Computed values

H2O adsorbed on a full inhibitor layer of ethanethiol (bound by EtSH + OH* → C2H5S* + H2O; 3.3 per nm²) on a-HfO2 with an OH site density of 6.7 sites/nm² (1.19 nm² supercell, gas pressure 10 Pa) was studied in transition-state theory on rev-vdW-DF2//r²SCAN+rVV10 (remark: r2SCAN+rVV10 missed its lab check on layers' densities and losses; one patch of a glass that a learned potential made; the reference surface relaxed to a lower form), where its log10 of the equilibrium fractional coverage by the intact molecule, ignoring reactions (250 °C) equals -6.9. The reaction [C5H7O2]* + Mo(C6H6)2 → [C5H7O2]Mo(C6H6)* + C6H6 at a full inhibitor layer of acetylacetone (enol) (bound by Hacac → C5H7O2* + ½ H2; 3.4 per nm²), less one molecule per cell, on bare TiN(100) slab (1.78 nm² supercell, gas pressure 10 Pa) was studied in transition-state theory on optB88-vdW//r²SCAN+rVV10 (remark: not checked against measurements; its electronic state is in doubt; the top may be a constrained point on the way into the layer; with estimated vibrations), where its Arrhenius activation energy of the reaction from the adsorbed state (250 °C) equals 1.17 eV and its log10 of the rate constant of the reaction from the adsorbed state in s⁻¹ (250 °C) equals 1.5.